First-principles data

Au₇CdAg₂ (No. 12)
functional: WC
remark: doubtful: it includes the strain energy of another functional's geometry
mixing energy relative to Au₇Ag₃ and Au₇Cd₃ in the C2/m structure: -7.231 meV per atom